Compound & Space group & Functional & Computed electronic band gap [eV] \\
\hline
BaIrTe & P-6m2 & r2SCAN & 0.00 \\